DFT results

Al<sub>2</sub>PCl<sub>2</sub>Br [No. 10] was studied in PBE+D3(BJ), where its shortest Cl nearest-neighbour distance equals 2.119 angstrom and its maximum distance from Cl to its first-shell neighbors equals 2.298 angstrom. ordered HfBr<sub>1.5</sub>Cl<sub>1.5</sub> [No. 8] was studied in PBE+D3(BJ), where its shortest Cl nearest-neighbour distance equals 2.462 angstrom and its maximum distance from Cl to its first-shell neighbors equals 2.557 angstrom. AgSbCl<sub>4</sub> [No. 12] was studied in PBE+D3(BJ), where its shortest Cl nearest-neighbour distance equals 2.638 angstrom and its maximum distance from Cl to its first-shell neighbors equals 2.924 angstrom. Within r²SCAN, BaPCl [Cc] is found to have a shortest Cl nearest-neighbour distance of 2.249 angstrom and a maximum distance from Cl to its first-shell neighbors of 2.249 angstrom.